DFT results

compound & symmetry & system & method & remark & result \\
\hline
trigonal CsCdInCl$_{6}$ & P312 & - & DFT (r2SCAN) & - & cell volume per atom 34.0 Å³/atom \\
orthorhombic Cs$_{2}$Li$_{2}$RhO$_{4}$ & Immm & +3% biaxial strain in the (001) plane & DFT (r2SCAN) & - & net magnetic moment μ 0.11 μB/atom \\
orthorhombic CoNiAgCu & Pmm2 & +1% uniaxial strain along [001] & DFT (r2SCAN) & - & near-Fermi-level density of states (DOS, window half-width ≈ 0.2 eV) 0.682 states/eV per atom; mean magnitude of the group velocity on the Fermi surface 3.822 10⁵ m/s; electron spin polarization in an energy window around E$_{F}$ -58.46 %; largest single-site spin moment (m$_{max}$) 2.090 μB; orbital magnetic moment μ$_{L}$ of the most magnetic species 0.095 μB; strain energy E$_{s}$ 0.707 meV per atom \\
tetragonal Ta$_{2}$B & I4/mcm & +3% uniaxial strain along [100], other dimensions held & PET-OMat-S (machine-learned potential) & - & strain energy E$_{s}$ 17.86 meV per atom; stress along the uniaxial loading direction (positive for tension) 13.54 GPa \\
trigonal InGa$_{5}$P$_{2}$Sb$_{4}$ & P3m1 & +1.5% biaxial strain in the (0001) plane & SOGGA & - & cell volume per atom 26.8 Å³/atom \\
triclinic C$_{10}$H$_{10}$O$_{4}$Te$_{2}$ & P$\bar{1}$ & at 0.5 GPa & evGW0@r²SCAN & - & calculated E$_{g}$ (direct) 5.053 eV \\
orthorhombic TiCoSi & Pnma & at 4 GPa & DFT (r2SCAN) & - & cell volume per atom 12.6 Å³/atom \\
triclinic C$_{6}$H$_{17}$AsN$_{2}$O$_{5}$ & P$\bar{1}$ & - & HSE06+D3 & - & calculated band gap 5.56 eV \\
monoclinic Ni$_{3}$Pd$_{3}$InSn & Pm & - & MACE-MPA-0 (machine-learned potential) & - & cell volume per atom 14.8 Å³/atom \\
calomel (HgCl) & - & - & rev-vdW-DF2 & - & harmonic mean of the directional hole effective masses 1.198 m_e \\
CaYLi2In2 & P-3m1 & - & PET-OMat-S (machine-learned potential) & - & bulk modulus B$_{0}$ 31 GPa \\
SrAg2Al2 & P4/nmm & - & OFR2 & - & formation enthalpy -0.27 eV per atom \\
HgZnSeTe & Pmn21 & -0.5% uniaxial strain along [100] & Stillinger-Weber (force field) & - & strain energy E$_{s}$ 0.102 meV per atom; stress along the uniaxial loading direction (positive for tension) -0.231 GPa \\
orthorhombic HfAlGe & Cmcm & - & LAK & - & near-Fermi-level density of states (DOS, window half-width ≈ 0.2 eV) 0.400 states/eV per atom \\
trigonal Ac$_{2}$SeTeH$_{2}$ & P$\bar{3}$m1 & - & SevenNet-l3i5 (machine-learned potential) & - & bulk modulus B$_{0}$ 51 GPa \\
orthorhombic ordered Rb$_{0.5}$K$_{0.5}$CO & Cmcm & -3% uniaxial strain along [010] & DFT (LDA) & doubtful & harmonic mean of the directional hole effective masses 2.392 m_e \\